Simulation summary

Compound & Symmetry & Case & Method & d_min(He-Zr) [Å] & d_min(He-N) [Å] & He–vacancy distance (vacancy on the nearest ideal N site) [Å] \\
\hline
cubic ZrN & Fm-3m, no. 225 & He bound to the N vacancy, He next to 3 Zr and 3 N & DFT (r2SCAN) & 2.01 & 2.36 & 1.21 \\